DFT results

BaYCuFeO5 [#99]
functional: r²SCAN
volume: 12.8 Å³/atom

Ta4GaC2 [#63]
functional: r²SCAN
shear modulus: 113 GPa
Young's modulus: 294 GPa

Ba7VO2(O2)7 [Cm]
functional: PBE0
volume: 16.5 Å³/atom

Mg16O15(O2) [#47], ISPIN = 1
functional: r²SCAN
formation energy: -2.79 eV/atom

Ga7BN8 [#8]
functional: r²SCAN+rVV10
magnetic moment: 0.00 μB/atom

Cu16Cd8Sn7SiTe32 [#121]
functional: r²SCAN+rVV10
magnetic moment: 0.00 μB/atom

Mg2Cd3Se5 [Cmc21]
functional: HSE
calculated least direct gap: 2.41 eV

(1 1 1) perovskite CaNbO3 surface
functional: r²SCAN
surface energy: 1.50 J/m2

Pb3(BO3)2 [C2/m], (001) surface
functional: r²SCAN+rVV10
semilocal electron affinity: 2.30 eV
semilocal ionisation energy: 5.32 eV

GdTaO4 [#13]
functional: r²SCAN+rVV10
formation energy: -3.58 eV/atom

ErPdPb [#189]
functional: r²SCAN
volume: 22.1 Å³/atom

ZrSnTe4 [#36]
functional: r²SCAN+rVV10
volume: 32.1 Å³/atom

Ti2ReZn [#225]
functional: r²SCAN
formation energy: -0.36 eV/atom

Nd8MnCr7O24 [#2]
functional: r²SCAN+U
remark: 4f moments left out
magnetic moment: 0.03 μB/atom

La3As2Se [Immm]
functional: r²SCAN+rVV10
density: 6.17 g/cm³
energy above competing phases: -6 meV/atom
cohesive energy: 5.62 eV/atom
states at Fermi level: 0.31 per eV per atom

(1 1 0) seligmannite PbCuAsS3 surface
functional: r²SCAN+rVV10
ionization potential: 5.30 eV

RhIr2 [#71]
functional: r²SCAN
density: 19.24 g/cm³
energy above competing phases: -5 meV/atom
cohesive energy: 6.59 eV/atom
states at Fermi level: 0.92 per eV per atom

CdPt2Se3 [P-3m1]
functional: r²SCAN
shear modulus: 28 GPa
Young's modulus: 75 GPa

PdIr7N16 [#1]
functional: r²SCAN
formation energy: 0.36 eV/atom

V16Se15Cl [#42]
functional: HSE
calculated band gap: 0.26 eV

avicennite (Tl2O3), ISPIN = 1
functional: r²SCAN
formation energy: -0.78 eV/atom
experimental value: Tl2O3 (Ia-3): formation enthalpy = -97.5 kcal/mol (298 K)

Mg3Ag6In [#11]
functional: r²SCAN
density: 7.65 g/cm³
energy above competing phases: 15 meV/atom
cohesive energy: 2.62 eV/atom
states at Fermi level: 0.24 per eV per atom

Mg15RuSi16O48 [#8]
functional: r²SCAN
magnetic moment: 0.00 μB/atom

(21-31) Zr2Ti3Os surface [#166]
functional: r²SCAN
work function: 3.34 eV

(1 0 0) half-Heusler TiRhSn surface
functional: r²SCAN
surface energy: 1.41 J/m2

FePd5As [#123]
functional: r²SCAN
volume: 15.3 Å³/atom

PtCu5Al2 [#115]
functional: r²SCAN
magnetic moment: 0.00 μB/atom

HfCu2 [P6/mmm], (0001) surface
functional: r²SCAN
surface energy: 1.95 J/m2

K16YBi7Cl40 [Cm]
functional: HSEsol
calculated band gap with spin-orbit coupling: 3.63 eV
density: 3.47 g/cm³
energy above competing phases: 0 meV/atom

(01-12) Fe4AlSi3 surface [#146]
functional: r²SCAN
surface energy: 2.10 J/m2

Pd9ZnSb2 [#123]
functional: GGA-PBEsol
shear modulus: 59 GPa
Young's modulus: 160 GPa

Cs3AgSe2 [R-3c]
functional: r²SCAN+rVV10
shear modulus: 4 GPa
Young's modulus: 11 GPa